Computed values

With GGA-PBEsol, we obtain for zinc blende GaN with Mg on 25% of the cation sites and Mo on 8.33% of the cation sites (stress-free, one quasi-random Ga32Mg12Mo4N48 cell) (remark: not checked against measurements) a lattice constant a of 4.573 Å.
With r2SCAN+rVV10, we obtain for layered hexagonal (held flat) ZnO with Cd on 8.33% of the cation sites (clamped to the wurtzite phase's (0001) plane at -1% biaxial strain, one quasi-random Zn44Cd4O48 cell) an effective coordination number of Zn of 3.3, a mean bond length of Zn of 1.900 Å, an effective coordination number of Cd of 4.1, a mean bond length of Cd of 2.148 Å, an effective coordination number of O of 3.2 and a mean bond length of O of 1.911 Å.
With r²SCAN, we obtain for a Si–Zn defect pair (SiGa–ZnGa) in wurtzite gallium mononitride (#186) (charge 0, C1 symmetry, local vibrational mode: the 5th highest of 8, mostly of atoms other than the defect's Si, in a phonon gap) (remark: its lab check passed, but had no case like this) a harmonic wavenumber of 491 cm-1, a harmonic wavenumber (³⁰Si in place of ²⁸Si at the defect's Si) of 491 cm-1 and a harmonic wavenumber (¹⁵N in place of ¹⁴N at an N 1.74 Å from the defect's Si) of 482 cm-1.
With r²SCAN, we obtain for a Si–Zn defect pair (SiGa–ZnGa) in CuAu-I ordered In0.5Ga0.5As (#115) (In and Ga in alternate (001) planes (the real alloy is mostly random), charge 0, Cs symmetry, atom: the defect's Si, with 4 As as neighbours) an on-site force constant (stiffest axis, with all other atoms held) of 11.8 eV/Å², an on-site force constant (middle axis, with all other atoms held) of 10.5 eV/Å² and an on-site force constant (softest axis, with all other atoms held) of 10.4 eV/Å².
With r²SCAN, we obtain for vacancy-mediated migration of Mn in NbC (columbium carbide) (#225) (on Nb's site, paired with a vacancy of Nb) (remark: this method missed its lab check) an activation energy of diffusion at a fixed vacancy concentration of 4.37 eV.
With r2SCAN on HSE06 geometries, we obtain for a Ge–Mg defect pair (GeAl–MgAl) in α-aluminum(III) oxide (charge +1, spin 1/2, about C1 symmetry, nucleus: O with 4 Al at 1.84 to 2.06 Å, 2.73 Å from the atom with the most spin) (remark: HSE06, which gave the structure, may spread the hole too far) a quadrupole coupling eQVzz/h of ¹⁷O of 2.15 MHz and a net spin on the atom (in its Voronoi cell) of 0.051 electrons.
With r2SCAN with HSE06 band edges, we obtain for Rh at the Si position (RhSi) in Si2CN4 (silicon carbodiimide nitride) (#41) (with the pure elements as reservoirs) (remark: not checked against measurements) a formation energy with Fermi level in mid gap of 6.42 eV and a most stable charge with Fermi level in mid gap of -1 e.
With PBEsol on HSE06 geometries, we obtain for a S–vacancy defect pair (SO–VO) in alpha-quartz silicon(IV) oxide (#154) (charge -1, spin 1/2, about C1 symmetry, nucleus: Si with 4 O at 1.58 to 1.62 Å, 5.18 Å from the atom with the most spin) (remark: a lower, rearranged state exists; the isotropic part lacks core polarization) an isotropic ²⁹Si hyperfine coupling a of -21.6 MHz and an axial ²⁹Si hyperfine coupling b (A∥ = a + 2b) of -1.31 MHz.